{"compound": "MgLu2GeO6", "space_group": "R3", "method": "B3PW91", "calculated band gap [eV]": 6.26}
{"compound": "tetragonal Al4MgAgLa", "space_group": "P4/mmm", "method": "HSE12s", "calculated band gap [eV]": 0.00}
{"compound": "RbCaH2F", "space_group": "P4/mmm", "system": "+1.6% uniaxial strain along [100], other dimensions held", "method": "DSH", "calculated band gap [eV]": 6.18}
{"compound": "rhombohedral InLaSe2", "space_group": "R-3m", "method": "DFT-HSE06", "calculated band gap [eV]": 1.29}
{"compound": "tetragonal IrRu2Ti3", "space_group": "P4/mmm", "method": "DFT-HSE06", "calculated band gap [eV]": 0.00}
{"compound": "tetragonal ordered Mg0.5Zn0.5O", "space_group": "P4/mmm", "system": "-3% uniaxial strain along [110]", "method": "optB88-vdW", "calculated band gap [eV]": 1.71, "observed": "Mg0.5Zn0.5O (alloy): band gap 4.5 eV (film)"}
{"compound": "InAl4BSb6", "space_group": "P3m1", "method": "HSEsol+SOC", "remark": "doubtful: the k-points may have missed a band edge, or a crossing of bands", "calculated band gap [eV]": 0.48}
{"compound": "AlNbO4", "space_group": "F-43m", "method": "r2SCANh", "calculated band gap [eV]": 6.46}